DFT results

formula, space group, system, method, remark, result
Co10VTa5, Immm, -, r2SCAN, doubtful: it relaxed to a cell whose proportions differ from the given one's by over 8%, electronic density of states near the Fermi level (within about 0.4 eV) 0.562 states/eV per atom; degree of spin polarisation around EF 38.27 %; largest local spin magnetic moment μ_spin 1.629 μ_B
Sn3Pd4SrBa2, P-4m2, "neutral V_{Pd} (site 2 of 3), 30-atom cell", SG4, -, electronic density of states near the Fermi level (within about 0.4 eV) 0.629 states/eV per atom
Y4PSe2S, P2/m, "As_{P}, 1 in 4", r2SCAN, -, electronic density of states near the Fermi level (within about 0.4 eV) 0.367 states/eV per atom
luzonite Cu3AsS4, -, "Pb_{As}, 1 in 4", optB88-vdW, -, electronic density of states near the Fermi level (within about 0.4 eV) 0.367 states/eV per atom
AlHf4P, P4/mcc, -, TM, -, electronic density of states near the Fermi level (within about 0.4 eV) 0.605 states/eV per atom
marcasite-type CoSe2, -, "Mg_{Co}, 1 in 8", r2SCAN, -, electronic density of states near the Fermi level (within about 0.4 eV) 0.676 states/eV per atom
PtSeTe, C2/m, "In_{Pt} (next to 6 Se), 8.33% In", r2SCAN+D3(BJ), -, electronic density of states near the Fermi level (within about 0.4 eV) 0.264 states/eV per atom
Mo2W2TaSi10, I4/mmm, "Sb_{Si} (next to 1 Mo, 5 Si and 4 W), 2.5% Sb", PBEsol, -, electronic density of states near the Fermi level (within about 0.4 eV) 0.177 states/eV per atom
InPd2F8, C2/m, "Cl_{F} (site 3 of 3), 1 in 24", BEEF-vdW, -, electronic density of states near the Fermi level (within about 0.4 eV) 0.257 states/eV per atom
NbTa3Hf4N4, I4mm, -, r2SCAN+SOC, -, electronic density of states near the Fermi level (within about 0.4 eV) 0.437 states/eV per atom; alloy formation enthalpy from the P4/nmm parent compounds HfNbN and HfTaN 0.902 meV atom⁻¹
Mn2LaBSi2, P4/mmm, "neutral Si_{B}, 24-atom cell", HSE06, "doubtful: the cells may be in different spin or electronic states, so their differences needn't come from the stated change", electronic density of states near the Fermi level (within about 0.4 eV) 0.204 states/eV per atom; degree of spin polarisation around EF 43.78 %; total spin magnetic moment of the cell 6.963 μ_B; largest local spin magnetic moment μ_spin 1.550 μ_B
SnGaBiTe, R3m, -, LDA, -, electronic density of states near the Fermi level (within about 0.4 eV) 0.137 states/eV per atom